With PBEsol, we obtain for Si: silicon with 3 As added and 2 Si removed, in charge state +2, structure 24834e a total energy change from the initial state of -0.23 eV.